- (001)-oriented polar orthorhombic ZrO2 (space group Pca2_1) between short-circuited (110)-oriented molybdenum electrodes, 8 cation planes thick, bcc Mo strained to fit the film, abrupt single-domain model, polarization counted from cubic fluorite, with 1/2 F added for each outermost cation at its top interface, polarized toward the top interface, planes counted from the interface that the polarization points away from: r2SCAN+rVV10 (remark: not checked against measurements) density of states at the Fermi level in cation plane 1 0.079 per eV per cation, density of states at the Fermi level in cation plane 2 0.0046 per eV per cation, density of states at the Fermi level in cation plane 3 0.00024 per eV per cation, density of states at the Fermi level in cation plane 4 2.2e-05 per eV per cation, density of states at the Fermi level in cation plane 5 3.1e-05 per eV per cation, density of states at the Fermi level in cation plane 6 0.00037 per eV per cation
- tetragonal KNbO3(001) film (space group P4mm) between two short-circuited SrO-terminated SrMoO3(001) electrodes, 17 cation planes thick, ending in NbO2, cubic perovskite SrMoO3 strained to fit the film, started as one domain, polarity named as it started, planes counted from the interface that the polarization points away from: r2SCAN+rVV10 (remark: not checked against measurements; the film split into two opposed domains, so its polarization and field are only means) density of states at the Fermi level in cation plane 1 0.38 per eV per cation, density of states at the Fermi level in cation plane 2 0.0035 per eV per cation, density of states at the Fermi level in cation plane 3 0.22 per eV per cation, density of states at the Fermi level in cation plane 4 0.0032 per eV per cation, density of states at the Fermi level in cation plane 5 0.25 per eV per cation, density of states at the Fermi level in cation plane 6 0.0043 per eV per cation
- (001)-oriented polar orthorhombic Hf0.5Zr0.5O2 (space group Pca2_1) between short-circuited titanium-terminated TiN(111) electrodes, 8 cation planes thick, ordered alloy, rock-salt TiN strained to fit the film, abrupt single-domain model, polarization counted from cubic fluorite, with Pt in place of the metal of the electrode's first plane at its top interface, polarized toward the top interface, planes counted from the interface that the polarization points away from: r2SCAN+rVV10 (remark: not checked against measurements; an electrode reconstructed) density of states at the Fermi level in cation plane 1 0.19 per eV per cation, density of states at the Fermi level in cation plane 2 0.0069 per eV per cation, density of states at the Fermi level in cation plane 3 0.00058 per eV per cation, density of states at the Fermi level in cation plane 4 4.8e-05 per eV per cation, density of states at the Fermi level in cation plane 5 8.3e-06 per eV per cation, density of states at the Fermi level in cation plane 6 7.1e-05 per eV per cation
- (001)-oriented polar orthorhombic Hf0.5Zr0.5O2 (space group Pca2_1) between short-circuited (110)-oriented tungsten electrodes, 8 cation planes thick, ordered alloy, bcc W strained to fit the film, abrupt single-domain model, polarization counted from cubic fluorite, polarized from bottom to top, with one added O atom between cation planes 7 and 8 from the bottom, one per 79 Å², neutral cell, planes counted from the interface that the polarization points away from: r2SCAN+rVV10 (remark: not checked against measurements) density of states at the Fermi level in cation plane 1 0.10 per eV per cation, density of states at the Fermi level in cation plane 2 0.0052 per eV per cation, density of states at the Fermi level in cation plane 3 0.00027 per eV per cation, density of states at the Fermi level in cation plane 4 2.1e-05 per eV per cation, density of states at the Fermi level in cation plane 5 4.8e-05 per eV per cation, density of states at the Fermi level in cation plane 6 0.00057 per eV per cation
- wurtzite Ga0.67Sc0.33N(0001) thin-film capacitor with its top and bottom Cu(111) electrodes shorted together, 8 cation planes thick, ordered alloy with zigzag chains of the rarer cation, fcc Cu strained to fit the film, abrupt single-domain model, planes counted from the interface that the polarization points away from: r2SCAN+rVV10 (remark: not checked against measurements) density of states at the Fermi level in cation plane 1 0.027 per eV per cation, density of states at the Fermi level in cation plane 2 0.0048 per eV per cation, density of states at the Fermi level in cation plane 3 0.00056 per eV per cation, density of states at the Fermi level in cation plane 4 0.00014 per eV per cation, density of states at the Fermi level in cation plane 5 0.00047 per eV per cation, density of states at the Fermi level in cation plane 6 0.0033 per eV per cation